First-principles data

| Compound | Symmetry | Method | Formation enthalpy [eV/atom] |
|---|---|---|---|
| CaFeSiO5 | C2/c | r2SCAN | -2.6 |
| cubic NiCuAl2 | Fm-3m, #225 | PBE | -0.4 |